Computed values

We ran MACE-MPA-0 (machine-learned potential) on neutral V_{Al} in MgZnAl4O8 (F-43m, No. 216) (28-atom supercell, referenced to the pure elements) and found that its energy of formation is 11.95 eV.

When neutral V_{Zn} (next to 2 S and 2 Se) in Zn4S3Se (Amm2, No. 38) (48-atom supercell, referenced to the pure elements) is calculated with r²SCAN+D3(BJ) (remark: doubtful), the energy of formation is 3.93 eV.

When neutral Al_{Ga} (site 2 of 2) in GaAlN2 (P3m1, No. 156) (32-atom supercell, referenced to the pure elements) is calculated with PBEsol+D3(BJ) (remark: doubtful: it includes the strain energy of another functional's geometry), the energy of formation is -1.80 eV.

When a neutral Na vacancy in NaTiO2 (R3m) (28-atom cell, from the pure elements) is calculated with DFT (PBEsol), the energy of formation is -0.07 eV.

We ran DFT (PBE) on neutral V_{N} (next to 3 Sc and 3 Y) in YScAlN3 (P3m1, No. 156) (24-atom supercell, referenced to the pure elements) and found that its energy of formation is 3.83 eV.

We ran MACE-MPA-0 (machine-learned potential) on a neutral Pb interstitial in PbSiC2 (P-4m2) (32-atom cell, from the pure elements) and found that its energy of formation is 4.44 eV.

We ran DFT (PBEsol) on neutral F_{i} in tetragonal zinc difluoride (24-atom supercell, Zn-rich conditions) and found that its energy of formation is 4.70 eV.

We ran DFT (PBEsol) on neutral V_{Mn} in MnSnO4 (P2/m, No. 10) (24-atom supercell, referenced to the pure elements) and found that its energy of formation is 8.94 eV.

When a neutral S interstitial in Mo2S3Te (P3m1) (24-atom cell, from the pure elements) is calculated with r2SCAN meta-GGA (remark: doubtful: it includes the strain energy of another functional's geometry), the energy of formation is 1.76 eV.

When neutral V_{Ta} in TaNbN2 (Imm2, No. 44) (32-atom supercell, referenced to the pure elements) is calculated with SevenNet-l3i5 (machine-learned potential), the energy of formation is 3.46 eV.

When neutral Sc_{Sb} in rocksalt scandium antimonide (Fm-3m, No. 225) (32-atom supercell, Sb-rich conditions) is calculated with DFT (PBE), the energy of formation is 5.38 eV.

When neutral O_{i} in fcc copper (27-atom supercell, referenced to the pure elements) is calculated with DFT (PBE) (remark: doubtful: it includes the strain energy of another functional's geometry), the energy of formation is 1.00 eV.

We ran SCAN on neutral V_{Cd} in a sheet of CdBiO2Cl (20-atom supercell, referenced to the pure elements) (remark: doubtful: it includes the strain energy of another functional's geometry) and found that its energy of formation is 4.61 eV.

When neutral V_{C} in Si7C (P-43m, No. 215) (32-atom supercell, Si-rich conditions) is calculated with DFT (PBE), the energy of formation is 3.26 eV.

When neutral V_{Sb} in magnesium antimonide (Mg3Sb2) (P-3m1, No. 164) (45-atom supercell, Mg-rich conditions) is calculated with DFT (PBEsol) (remark: doubtful), the energy of formation is 1.22 eV.

When neutral V_{O} (next to 4 Ge) in SnGeO2 (P4/nmm, No. 129) (32-atom supercell, referenced to the pure elements) is calculated with r²SCAN+rVV10, the energy of formation is 4.41 eV.